First-principles data

[DFT (r2SCAN)] near-interfacial In vacancy in the Al2O3/In0.5Ga0.5As(001) heterostructure (As-terminated substrate), 5.4 Å into the In0.5Ga0.5As from interface 2, the lower As-terminated (001) face of In0.5Ga0.5As against Al2O3, at a site bonded to 4 As (remark: one site in one model; one charge is only metastable; the same calculation in HSE06 missed its lab check): trap energy ET − EV for the 0/-1 transition, with respect to the In0.5Ga0.5As valence band = -0.07 eV, trap energy ET − EV for the -1/-2 transition, with respect to the In0.5Ga0.5As valence band = 0.77 eV, trap energy ET − EV for the -1/-3 transition, with respect to the In0.5Ga0.5As valence band = 0.65 eV, trap energy ET − EV for the -2/-3 transition, with respect to the In0.5Ga0.5As valence band = 0.54 eV
[HISS] H interstitial near the interface of fully strained In0.5Ga0.5As on InP(001), 3.4 Å into the InP from interface 1, bonded to 1 P at charge +1, bonded to 1 In at charge -1 (remark: one site in one model; a metastable level in HSE06; its depth differs with its charge; the same calculation in HSE06 missed its lab check): trap energy ET − EV for the 0/-1 transition, with respect to the In0.5Ga0.5As valence band = 0.70 eV